Calculated properties

TlNi2S2, (101)-oriented film, about 7 Å thick, with Se for the outermost S; DFT-PBE; electronic density of states near the Fermi level (within about 0.2 eV): 0.980 states/eV per atom
Ni2GeSi (Pmn2_1), (100) facet, 10.2 Å film; DFT-PBE; electronic density of states near the Fermi level (within about 0.2 eV): 0.393 states/eV per atom
BiIn2Te3, (10-10)-oriented film, about 8 Å thick ({211} on the underlying cubic axes); PW91 (remark: doubtful); electronic density of states near the Fermi level (within about 0.2 eV): 0.473 states/eV per atom
SnCuAg, (001)-oriented film, about 13 Å thick; DFT-PBEsol; electronic density of states near the Fermi level (within about 0.2 eV): 0.454 states/eV per atom